Compound & Symmetry & System & Method & Remark & Result \\
\hline
Al(CH3O)(CH3CH(CH2)CH3) adsorbed on Al-terminated D0₂₃-ZrAl3(110) & - & - & rev-vdW-DF2 & this method missed its lab check & formation energy (against Al(s), CH4(g), H2O(g) and H2(g)) 1.11 eV \\
amorphous In-Ga oxide (In:Ga = 2:1) & - & O atom (bonded to 2 In and 1 Ga; 3.94 Å from the defect) at an O vacancy (charge 0; the missing O was bonded to 4 In; nearest metals In at 1.7 Å, In at 1.9 Å, In at 2.3 Å, In at 2.4 Å and Ga at 3.5 Å) & HSE06 on r2SCAN geometries & such values missed their lab check; a learned potential made the glass; it may ionize in a larger cell & quadrupole coupling C_Q of ¹⁷O 5.09 MHz \\
Ge(100)-(2×1) with one OH and one H coadsorbed on each dimer in a non-alternating arrangement along the row & - & Cl atom (in ClF, which has no bond to the surface; bonded to F) of reacted ClF3 (split into ClF (with no bond to the surface) and 2 × F (on Ge)), adsorbed at a surface density of 0.78 × 10¹⁴ per cm² & HSE06 ΔSCF on r2SCAN+rVV10 geometries & other products may be lower; less sure, as electrons probably drifted into a level that the hole pulls down; a charge-transfer final state, so the main line may lie higher & core-level Cl 2p3/2 binding energy (from the vacuum level of the adsorbate-free surface, calibrated to one measured line) 204.77 eV \\
Zn_Al defect near the interface between amorphous Al2O3 and the amorphous InGaZnO4 beneath it & - & z = 0.0 Å into a-InGaZnO4 (z = 0 at interface 1), bonding neighbors: 5 O & r2SCAN & one site in one model; a metastable level in HSE06; the glass itself may hold the carrier; the same calculation in HSE06 missed its lab check & transition level above valence band of amorphous InGaZnO4 (0/-1) 0.62 eV \\
amorphous In-Zn oxide (In:Zn = 2:1) & - & In atom (bonded to 6 O; to 5 O without the defect; 3.70 Å from the defect) at an O vacancy (charge +2; the missing O was bonded to 4 In and 1 Zn; nearest metals Zn at 2.3 Å, In at 2.4 Å, In at 2.4 Å, In at 2.5 Å and In at 2.8 Å) & r2SCAN & such values missed their lab check, which had only other elements; a learned potential made the glass; includes a lasting rearrangement of the glass & quadrupole coupling C_Q of ¹¹⁵In 165 MHz; field-gradient asymmetry η 0.32 \\
bare Mo(110) & - & band of the antisymmetric C-H stretch of CH3 bonded to In and Mo (one mode per cell) at the reacting site after the step InMe3 → InMe2* + Me*, 1.1 nm² cell & rev-vdW-DF2 & such values missed their lab check in r2SCAN+rVV10; the product may have lower forms & harmonic wavenumber 3018 cm-1 \\
clean Nb(110) & - & ordered monolayer of the amine C12H27N (R-NH2 → RNH2*, R = dodecyl), areal density 4.34 nm⁻², 1-molecule supercell & r2SCAN+rVV10 on rev-vdW-DF2 geometries & not checked against measurements & reaction energy per molecule (from the uncoated surface and the gas, negative if favourable) -1.90 eV; work function of the uncoated surface 4.67 eV \\
magnesium oxide (MgO) & - & palladium substitutional on magnesium, charge -1, spin 1/2, about D4h symmetry, nucleus: Mg with 6 O at 2.09 to 2.13 Å, 2.95 Å from the atom with the most spin, mean of 4 alike & r2SCAN on HSE06 geometries & - & quadrupole coupling eQVzz/h of ²⁵Mg -1.64 MHz; net spin on the atom (in its Voronoi cell) -0.002 electrons \\
gas-phase protolysis MoH2Cp2 + CH3CH(CH3)OH → MoH(CH3CH(CH3)O)Cp2 + H2 & - & - & transition-state theory with Eckart tunneling on r2SCAN-D4//ωB97X-D3(BJ) & the same calculation in ωB97M-V missed its lab check on rates & log10 of the rate constant in cm³ molecule⁻¹ s⁻¹ (100 °C, high-pressure limit) -42.8; log10 of the rate constant in cm³ molecule⁻¹ s⁻¹ (200 °C, high-pressure limit) -37.0; log10 of the rate constant in cm³ molecule⁻¹ s⁻¹ (300 °C, high-pressure limit) -33.2; log10 of the rate constant in cm³ molecule⁻¹ s⁻¹ (400 °C, high-pressure limit) -30.5 \\
inward diffusion of N at the Al-terminated NiAl(100) surface & - & 1.5 N atoms/nm², from its most stable site up to 2.15 Å deep to that 2.15 to 4.3 Å deep & BEEF-vdW + harmonic transition-state theory on rescaled rev-vdW-DF2 geometries and vibrations & not checked against measurements; run without spin, though it may be magnetic & log10 of the rate constant in s⁻¹ (200 °C) 2.5; log10 of the rate constant in s⁻¹ (300 °C) 4.3; log10 of the rate constant in s⁻¹ (400 °C) 5.6 \\
reaction (CH3)2NNH2* → N(CH3)2* + NH2* on Ru(0001) precovered with 1.9 (MeCp) per nm² & - & 1.59 nm² of surface per periodic cell & r2SCAN+rVV10//rev-vdW-DF2 & the same calculation in rev-vdW-DF2 missed its lab check on clean surfaces' barriers; the clean surface's cell may differ in width & energy of the transition state less that on the clean surface, both relative to the gas 0.54 eV \\
Pca2₁ Hf0.75Zr0.25O2 with 12.5% La on cation sites, compensated by vacancies on 3.12% of O sites & - & fully relaxed at zero stress, one Hf21Zr7La4O62 special quasirandom structure, uniform switching path that exchanges the polar and spacer layers & r2SCAN & the same calculation in r2SCAN+rVV10 missed its lab check; real films switch at far lower fields & intrinsic coercive field from the path's steepest slope (forward) 20.9 MV/cm; intrinsic coercive field from the path's steepest slope (backward) 3.6 MV/cm \\
hexagonal niobium silicide (NbSi2) & P6222, no. 180 & O_{i} diffusion, transport along [001], the axis of lowest mobility & r2SCAN+rVV10 + harmonic transition-state theory on rescaled r2SCAN geometries and vibrations & not checked against measurements; reaching this path from the most stable site may cost more & log10 of the diffusivity in m²/s (100 °C) -18.4; log10 of the diffusivity in m²/s (400 °C) -13.1; log10 of the diffusivity in m²/s (800 °C) -10.6; activation energy of diffusion (Arrhenius slope at 400 °C) 0.89 eV; log10 of the diffusion prefactor D0 in m²/s (400 °C) -6.5 \\
a-InGaZnO (In:Ga:Zn = 1:1:2) & - & O atom (bonded to 3 In and 1 Zn; 2.56 Å from the defect) at an O vacancy holding one H (charge -1; as H on metal; the missing O was bonded to 1 In, 1 Ga and 2 Zn; nearest metals In at 1.6 Å, Ga at 1.6 Å, Zn at 2.5 Å, Ga at 2.9 Å and Zn at 2.9 Å) & r2SCAN & not checked against measurements; a learned potential made the glass; metals trap two of the electrons, and in HSE06 such forms are almost never as stable as charge +1; without the cell's charged background, about 0.2 eV higher per unit of positive charge; with the core hole its sign may differ & initial-state O 1s binding-energy shift (relative to its element's mean in the defect-free film) -0.15 eV; initial-state O 1s binding-energy shift (relative to the same atom without the defect) 0.12 eV \\
amorphous Ga-Zn oxide (Ga:Zn = 1:1) & - & O atom (neighbours Ga at 1.87 Å (which has 5 O), Zn at 1.93 Å (4 O), Zn at 2.00 Å (3 O); 3.2 Å from the defect) at an O vacancy (charge 0; the missing O was bonded to 1 Ga and 3 Zn; nearest metals Zn at 1.6 Å, Zn at 1.6 Å, Zn at 1.9 Å, Ga at 2.2 Å and Ga at 3.2 Å) & HSE06 ΔSCF on r2SCAN geometries & not checked against measurements; a learned potential made the glass & core-level O 1s binding-energy shift (relative to its element's mean in the defect-free film) -0.58 eV \\
gallium phosphide (GaP) & - & complex formed by a nitrogen substitutional on phosphorus and interstitial hydrogen, charge -1, C2v symmetry, atom: the defect's H, with 2 Ga as neighbours & r2SCAN & the cell may be too small & on-site force constant (stiffest axis, with all other atoms held) 6.50 eV/Å²; on-site force constant (middle axis, with all other atoms held) 4.98 eV/Å²; on-site force constant (softest axis, with all other atoms held) 2.23 eV/Å²; harmonic zero-point energy with H less that with D 59 meV \\
H-decorated V_O near the interface between SiO2 and the polar GaN surfaces & - & 2.5 Å inside the a-SiO2 layer, measured from interface 1 with the Ga-face (0001) of GaN & HSE06 & one site in one model; the passivant doesn't stay bonded at the defect; this method missed its lab check & isotropic Si-29 hyperfine coupling of the atom with the most spin (charge state +2) -327.7 MHz \\
cubic BN & F-43m, no. 216 & N PKA, primary knock-on atom with 4 bonds to B, initial kinetic energy 32.6 eV, directed along [-0.08 -1 -0.75], 33° from head-on with a bonded neighbor, aimed 0.4 Å wide of the N atom 2.5 Å ahead, one 184-atom simulation at 0 K & RPBE on r2SCAN geometries & not checked against measurements & energy stored in the relaxed damage 14.35 eV \\
individual Pd atom on the (111) surface of Rh & - & - & transition-state theory on PBEsol & the same calculation in r2SCAN+rVV10 missed its lab check on barriers & rate per path of hopping in the easiest direction (25 °C) 1e+10 s⁻¹; rate per path of hopping in the easiest direction (100 °C) 2.8e+10 s⁻¹ \\
activated complex for nitrogen diffusion into the (0001) face of Ti5Si3 terminated by silicon and titanium & - & 10.4 atoms of N per nm² adsorbed (5 per cell), weakest-bound atom between its most favourable site at most 2.15 Å below the surface and its most favourable site 2.15–4.3 Å below, the others remaining on the surface & rev-vdW-DF2 & - & vibrational frequency of N in the fixed host (lower of two modes across the path) 276 cm⁻¹; vibrational frequency of N in the fixed host (higher of two modes across the path) 742 cm⁻¹ \\
clean m-HfO2(-111) & - & O atom (bonded to C, and to Hf of the surface) of intact adsorbed acetone, adsorbed at a surface density of 0.76 × 10¹⁴ per cm² & r2SCAN ΔSCF on r2SCAN+rVV10 geometries & its lab check passed, but had no case like this; a bond of the surface opens & core-level O 1s binding energy (from the vacuum level of the adsorbate-free surface, calibrated to one measured line) 535.85 eV; core-level O 1s binding-energy shift (relative to the substrate's own line) 0.37 eV; initial-state part of the O 1s shift (relative to the substrate's own line) -0.42 eV; final-state (screening) part of the O 1s shift (relative to the substrate's own line) 0.79 eV \\
Ti(CH3)Cl(a) → TiCl(a) + CH3(a) on Al-terminated Al3Ti(110) with 5.7 adsorbed Al(CH3) per nm² & - & 1.4 nm² of surface per periodic cell & RPBE//rev-vdW-DF2 & this method puts whole depositions too far uphill; the layer rearranges into a lower form than its reference; the layer has a lower arrangement that the search missed; the search may have missed a lower arrangement of the layer & reaction energy (each species adsorbed separately) -0.05 eV \\
amorphous Ga-Zn-O with Ga:Zn = 1:2 & - & Zn atom (bonded to 5 O; to 4 O without the defect; 2.45 Å from the defect) at interstitial H (charge -1; as a hydroxyl; nearest metals Zn at 2.4 Å, Zn at 2.4 Å, Zn at 2.7 Å, Zn at 2.9 Å and Ga at 3.3 Å) & LAK on r2SCAN geometries & such values missed their lab check; a learned potential made the glass; metals trap two of the electrons, and in HSE06 such forms are almost never as stable as charge +1; includes a lasting rearrangement of the glass; the sign means little, as η is near 1 & quadrupole coupling C_Q of ⁶⁷Zn -17.6 MHz \\
2H-WS2 (P63/mmc) with N on 1% of the S sites (3.7×10²⁰ cm⁻³) & - & bulk layered crystal, periodic array of neutral dopants, at the undoped r2SCAN+rVV10 lattice, no spin-orbit coupling & TASK on r2SCAN+rVV10 geometries & the same calculation in HSE06 missed its lab check; the mass is rough, as the band is strongly mixed & optical effective mass of the holes 0.813 m_e; unscreened plasma energy 0.790 eV \\